Computed values

r2SCAN+D3(BJ) run on monoclinic Mo2TaS6 (space group Cm) finished: density of states N(E) averaged over approximately E_F ± 0.4 eV = 0.275 states/eV per atom